First-principles data

Q: What does r2SCAN+rVV10 give for Pt3Bi5Te (space group P2/m)?
A: The plasma energy is 3.55 eV, the Fermi velocity vF (rms) is 5.75 ×10⁵ m/s, the figure of merit ρ0λ is 24.7 ×10⁻¹⁶ Ω m², the plasma frequency along the direction where it is lowest is 3.16 eV, the ħω_p (max) is 4.08 eV and the product of bulk resistivity and mean free path (ρ0λ) along the optimal axis is 19.4 ×10⁻¹⁶ Ω m².

Q: What does r2SCAN give for the titanium molybdenum carbide Ti₃MoC₄ (space group I4/mmm, No. 139)?
A: The plasma energy is 4.74 eV, the Fermi velocity vF (rms) is 5.58 ×10⁵ m/s, the figure of merit ρ0λ is 12.5 ×10⁻¹⁶ Ω m², the plasma frequency along the direction where it is lowest is 3.47 eV, the ħω_p (max) is 5.26 eV and the product of bulk resistivity and mean free path (ρ0λ) along the optimal axis is 10.3 ×10⁻¹⁶ Ω m².

Task: estimate the r2SCAN result for the barium rhodium arsenide BaRh₄As₂ (space group P4₂/mnm, No. 136).
Answer: plasma energy 3.53 eV, Fermi velocity vF (rms) 3.57 ×10⁵ m/s, figure of merit ρ0λ 14.7 ×10⁻¹⁶ Ω m², plasma frequency along the direction where it is lowest 2.47 eV, ħω_p (max) 5.02 eV and product of bulk resistivity and mean free path (ρ0λ) along the optimal axis 7.27 ×10⁻¹⁶ Ω m²

Q: What does r2SCAN give for SrCa4La (space group P4/mmm)?
A: The plasma energy is 2.33 eV, the Fermi velocity vF (rms) is 3.25 ×10⁵ m/s, the figure of merit ρ0λ is 31.6 ×10⁻¹⁶ Ω m², the plasma frequency along the direction where it is lowest is 1.50 eV, the ħω_p (max) is 2.66 eV and the product of bulk resistivity and mean free path (ρ0λ) along the optimal axis is 24.9 ×10⁻¹⁶ Ω m².

Q: What does r2SCAN give for intermetallic La₂Pd₅Au₁₂ (space group R3̄m, No. 166)?
A: The plasma energy is 4.08 eV, the Fermi velocity vF (rms) is 5.95 ×10⁵ m/s, the figure of merit ρ0λ is 18.6 ×10⁻¹⁶ Ω m², the plasma frequency along the direction where it is lowest is 3.79 eV, the ħω_p (max) is 4.62 eV and the product of bulk resistivity and mean free path (ρ0λ) along the optimal axis is 15.3 ×10⁻¹⁶ Ω m².

Q: What does r2SCAN+rVV10 give for La4OsPtBr2 (space group P2/m)?
A: The plasma energy is 1.95 eV, the Fermi velocity vF (rms) is 3.61 ×10⁵ m/s, the figure of merit ρ0λ is 50.0 ×10⁻¹⁶ Ω m², the plasma frequency along the direction where it is lowest is 0.81 eV, the ħω_p (max) is 2.49 eV and the product of bulk resistivity and mean free path (ρ0λ) along the optimal axis is 32.4 ×10⁻¹⁶ Ω m².

Task: estimate the r2SCAN result for intermetallic Ni₄CuZn₃ (space group R3̄m, No. 166).
Answer: plasma energy 5.17 eV, Fermi velocity vF (rms) 4.41 ×10⁵ m/s, figure of merit ρ0λ 10.1 ×10⁻¹⁶ Ω m², plasma frequency along the direction where it is lowest 5.15 eV, ħω_p (max) 5.19 eV and product of bulk resistivity and mean free path (ρ0λ) along the optimal axis 9.98 ×10⁻¹⁶ Ω m²

Q: What does r2SCAN give for the palladium platinum germanide Pd₃PtGe₄ (space group Pm, No. 6)?
A: The plasma energy is 4.86 eV, the Fermi velocity vF (rms) is 7.58 ×10⁵ m/s, the figure of merit ρ0λ is 16.5 ×10⁻¹⁶ Ω m², the plasma frequency along the direction where it is lowest is 4.32 eV, the ħω_p (max) is 5.11 eV and the product of bulk resistivity and mean free path (ρ0λ) along the optimal axis is 14.5 ×10⁻¹⁶ Ω m².

Q: What does r2SCAN give for intermetallic Sc₅Ga₆Al (space group Immm, No. 71)?
A: The plasma energy is 3.08 eV, the Fermi velocity vF (rms) is 3.77 ×10⁵ m/s, the figure of merit ρ0λ is 21.1 ×10⁻¹⁶ Ω m², the plasma frequency along the direction where it is lowest is 2.31 eV, the ħω_p (max) is 3.60 eV and the product of bulk resistivity and mean free path (ρ0λ) along the optimal axis is 15.3 ×10⁻¹⁶ Ω m².

Q: What does r2SCAN give for intermetallic Hf₂RhGa₃ (space group Cm, No. 8)?
A: The plasma energy is 3.53 eV, the Fermi velocity vF (rms) is 4.28 ×10⁵ m/s, the figure of merit ρ0λ is 18.0 ×10⁻¹⁶ Ω m², the plasma frequency along the direction where it is lowest is 3.15 eV, the ħω_p (max) is 4.11 eV and the product of bulk resistivity and mean free path (ρ0λ) along the optimal axis is 13.9 ×10⁻¹⁶ Ω m².

Q: What does r2SCAN give for BaPt5Sn3 (space group Cmcm)?
A: The plasma energy is 3.08 eV, the Fermi velocity vF (rms) is 4.61 ×10⁵ m/s, the figure of merit ρ0λ is 25.6 ×10⁻¹⁶ Ω m², the plasma frequency along the direction where it is lowest is 2.48 eV, the ħω_p (max) is 3.61 eV and the product of bulk resistivity and mean free path (ρ0λ) along the optimal axis is 19.8 ×10⁻¹⁶ Ω m².

Task: estimate the r2SCAN result for the lanthanum rhodium aluminum silicide La₂Rh₄AlSi₃ (space group P4̄m2, No. 115).
Answer: plasma energy 3.78 eV, Fermi velocity vF (rms) 3.76 ×10⁵ m/s, figure of merit ρ0λ 14.2 ×10⁻¹⁶ Ω m², plasma frequency along the direction where it is lowest 2.32 eV, ħω_p (max) 4.32 eV and product of bulk resistivity and mean free path (ρ0λ) along the optimal axis 11.0 ×10⁻¹⁶ Ω m²